Calculated properties

amorphous SiO_x (x = 1.5) in a supercell of composition Si44O66, reaction Si-Si + HF → Si-F + H-Si of one molecule with one Si-Si bond, single site chosen for a low-energy TS: bond length 2.33 Å, Si under attack bound to 2 O and 2 Si, departing Si bound to 2 O and 2 Si with angles of 101°, 111° and 122° to that bond | r²SCAN on r²SCAN+rVV10 geometries (remark: not checked against measurements; the glass is a bond-switching model) | energy of the molecule beside the bond before it reacts (relative to the free gas and the empty glass): -0.30 eV
a-SiCN:H (39 at.% H, Si36N22C28H54), reaction Si-H + CH3OH → Si-OCH3 + H2 of one molecule with one Si-H bond, one representative site: d(Si–H) = 1.5 Å, attacked Si neighbors 1 H + 1 N + 2 C, leaving H neighbors 1 Si | r²SCAN+rVV10 (remark: not checked against measurements; the glass is a bond-switching model) | energy of the molecule beside the bond before it reacts (relative to the free gas and the empty glass): -0.60 eV
hydrogenated amorphous silicon carbide (a-SiC:H, 42 at.% H, Si40C44H60 cell), reaction Si-Si + H2O → Si-OH + H-Si of one molecule with one Si-Si bond, at one 2.41 Å bond picked as typical, with the attacked Si bonded to 3 C and 1 Si, and the leaving Si to 3 C and 1 Si at angles of 100°, 104° and 118° to the bond | r²SCAN+rVV10 (remark: not checked against measurements; the glass is a bond-switching model) | energy of the molecule beside the bond before it reacts (relative to the free gas and the empty glass): -0.02 eV
non-crystalline In2O3, reaction In-O + H2O → In-OH + H-O of one molecule with one In-O bond, single reaction site chosen for low ETS and low E_product, 2.07 Å bond, first shell of attacked In: 5 O, of leaving O: 3 In, θ at O = 90° and 143° relative to the bond | r²SCAN+rVV10 (remark: not checked against measurements; a learned potential made the glass; other bonds change too; the search is unsure in glasses with a metal) | energy of the molecule beside the bond before it reacts (relative to the free gas and the empty glass): 0.13 eV
methyl-terminated OSG (SiCOH) with Me/Si ≈ 0.67 (Si27C18O45H54 cell), reaction Si-O + H2 → Si-H + H-O of one molecule with one Si-O bond, single site chosen for a low-energy transition state: bond length 1.63 Å, Si under attack with 3 O and 1 C neighbors, departing O with 2 Si neighbors and a bond angle of 134° | rev-vdW-DF2 on r²SCAN+rVV10 geometries (remark: not checked against measurements; the glass is a bond-switching model) | energy of the molecule beside the bond before it reacts (relative to the free gas and the empty glass): 0.07 eV
H-containing amorphous SiOCN (11 at.% H, simulated as Si40O40N18C10H14), reaction Si-C + H2 → Si-H + H-C of one molecule with one Si-C bond, for cleavage of one typical 1.84 Å bond between the Si under attack (bound to 1 O, 2 N, 1 C) and the departing C (bound to 2 H, 2 Si, at 106°, 113° and 114° to that bond) | PBE0-D3(BJ) on r²SCAN+rVV10 geometries (remark: not checked against measurements; the glass is a bond-switching model) | energy of the molecule beside the bond before it reacts (relative to the free gas and the empty glass): -0.16 eV
organosilicate glass (SiCOH) with CH2 as a quarter of its bridges (modelled as Si32C16O48H32), reaction Si-O + HCl → Si-Cl + H-O of one molecule with one Si-O bond, at one 1.62 Å bond picked as typical, with the attacked Si bonded to 3 O and 1 C, and the leaving O to 2 Si at an angle of 142° to the bond | PBE0-D3(BJ) on r²SCAN+rVV10 geometries (remark: not checked against measurements; the glass is a bond-switching model) | energy of the molecule beside the bond before it reacts (relative to the free gas and the empty glass): -0.25 eV
non-crystalline HfSiO4, reaction Hf-O + NH3 → Hf-NH2 + H-O of one molecule with one Hf-O bond, breaking one 1.93 Å bond, chosen for its low saddle-point energy, between an attacked Hf with 6 O ligands and a leaving O linking 2 Hf at an angle of 144° | r²SCAN+rVV10 (remark: not checked against measurements; a learned potential made the glass; other bonds change too; the search is unsure in glasses with a metal) | energy of the molecule beside the bond before it reacts (relative to the free gas and the empty glass): -0.72 eV